According to MACE-MPA-0 (machine-learned potential), Mo2CoNiP2 in P-62m (+0.5% biaxial strain in the (0001) plane) has an energy relative to the unstrained structure of 0.613 meV per atom and an avg. in-plane stress (+ = tension) of 1.639 GPa.
According to WC, Nb2O5 (niobium pentoxide) in Cmmm, orthorhombic ([100] axis strained uniaxially by +2.4%) has an energy relative to the unstrained structure of 5.736 meV per atom and a longitudinal stress in uniaxial tension (+) or compression (−) of 5.619 GPa.
At the PET-OMat-S (machine-learned potential) level, SnGe5N8 in R-3m (+2% uniaxial strain along [1-100]) shows an energy relative to the unstrained structure of 4.616 meV per atom and a longitudinal stress in uniaxial tension (+) or compression (−) of 6.811 GPa.
At the PET-OMat-S (machine-learned potential) level, Sc2In2AlN5 in I4mm, tetragonal ([001] axis strained uniaxially by +2.4%) shows an energy relative to the unstrained structure of 3.285 meV per atom and a longitudinal stress in uniaxial tension (+) or compression (−) of 3.462 GPa.
According to DFT-PBE, InGa3B4O12 in R32, rhombohedral (-2.4% (0001) biaxial strain) (remark: doubtful) has an energy relative to the unstrained structure of 16.89 meV per atom.
At the DFT-PBEsol level, alpha-silicon nitride (-0.5% (11-20) biaxial strain) shows an energy relative to the unstrained structure of 0.807 meV per atom and an avg. in-plane stress (+ = tension) of -2.301 GPa.
According to MEAM (force field), MnCoNi2 in Pmmm, orthorhombic ([100] axis strained uniaxially by -2.4%) has an energy relative to the unstrained structure of 4.642 meV per atom and a longitudinal stress in uniaxial tension (+) or compression (−) of -5.683 GPa.
At the DFT-PBE level, Ta3NbC4 in Pmmm, orthorhombic ([001] axis strained uniaxially by +1.5%) shows an energy relative to the unstrained structure of 3.460 meV per atom and a longitudinal stress in uniaxial tension (+) or compression (−) of 7.134 GPa.
According to DFT-PBEsol, LuScSi2O7 in C2, monoclinic (biaxially strained by +3.6% in the (100) plane, cell otherwise fixed) has an energy relative to the unstrained structure of 30.37 meV per atom and an avg. in-plane stress (+ = tension) of 10.68 GPa.
According to DFT-PBEsol, Hf3Nb5N8 in Fmm2, orthorhombic (biaxially strained by +3% in the (001) plane, cell otherwise fixed) has an energy relative to the unstrained structure of 42.29 meV per atom and an avg. in-plane stress (+ = tension) of 19.91 GPa.
At the LAK level, InN (indium nitride) (-2.25% (0001) biaxial strain) shows an energy relative to the unstrained structure of 15.32 meV per atom and an avg. in-plane stress (+ = tension) of -6.557 GPa.
According to DFT-PBE, MgAl3 in Cmmm, orthorhombic (-3% (001) biaxial strain) (remark: doubtful) has an energy relative to the unstrained structure of 13.46 meV per atom.
According to PET-MAD-S 1.6 (machine-learned potential), TiNbN2 in P4/mmm, tetragonal (-0.75% (001) biaxial strain) has an energy relative to the unstrained structure of 2.329 meV per atom and an avg. in-plane stress (+ = tension) of -4.981 GPa.
According to SevenNet-0 (machine-learned potential), Ir3Co5 in Fmm2, orthorhombic (-2.4% (100) biaxial strain) has an energy relative to the unstrained structure of 12.61 meV per atom and an avg. in-plane stress (+ = tension) of -6.851 GPa.
At the PET-OMat-S+D3(BJ) (machine-learned potential) level, MgZnO2 in R-3m, rhombohedral ([0001] axis strained uniaxially by -0.75%) shows an energy relative to the unstrained structure of 0.468 meV per atom and a longitudinal stress in uniaxial tension (+) or compression (−) of -2.020 GPa.
According to MACE-MPA-0 (machine-learned potential), MnFe2Co4Ni5 in Pmmm (+2.4% uniaxial strain along [001]) has an energy relative to the unstrained structure of 2.912 meV per atom and a longitudinal stress in uniaxial tension (+) or compression (−) of 3.603 GPa.
At the GFN1-xTB (tight binding) level, HfTi4N5 in R-3m, rhombohedral (biaxially strained by +2% in the (0001) plane, cell otherwise fixed) shows an energy relative to the unstrained structure of 13.48 meV per atom and an avg. in-plane stress (+ = tension) of 9.379 GPa.
According to PET-OMAD-S (machine-learned potential), NbMoN2 in P6_3/mmc, hexagonal (-1.5% (0001) biaxial strain) has an energy relative to the unstrained structure of 9.391 meV per atom and an avg. in-plane stress (+ = tension) of -10.22 GPa.
According to rev-vdW-DF2, ScGe2SbS5 in P3m1, trigonal (biaxially strained by +2% in the (0001) plane, cell otherwise fixed) has an energy relative to the unstrained structure of 6.650 meV per atom and an avg. in-plane stress (+ = tension) of 2.532 GPa.
According to PBE+D3(BJ), GaBNP in P-6m2, hexagonal (-1.2% (0001) biaxial strain) has an energy relative to the unstrained structure of 8.107 meV per atom and an avg. in-plane stress (+ = tension) of -7.340 GPa.
At the MACE-MPA-0 (machine-learned potential) level, RuCo4Cu in C2/m, monoclinic (+2.4% [100] uniaxial strain, lateral dimensions fixed) shows an energy relative to the unstrained structure of 6.853 meV per atom and a longitudinal stress in uniaxial tension (+) or compression (−) of 7.587 GPa.
According to DFT-PBE, Na2LiClBr2 in P3m1, trigonal (biaxially strained by -3% in the (0001) plane, cell otherwise fixed) has an energy relative to the unstrained structure of 7.858 meV per atom and an avg. in-plane stress (+ = tension) of -1.828 GPa.
According to PET-OMat-S (machine-learned potential), GeSiS4 in I-4, tetragonal ([001] axis strained uniaxially by +1.5%) has an energy relative to the unstrained structure of 0.340 meV per atom and a longitudinal stress in uniaxial tension (+) or compression (−) of 0.279 GPa.
According to PET-OMat-S (machine-learned potential), FeNiB2 in Amm2, orthorhombic (+1.5% [100] uniaxial strain, lateral dimensions fixed) has an energy relative to the unstrained structure of 2.265 meV per atom and a longitudinal stress in uniaxial tension (+) or compression (−) of 5.970 GPa.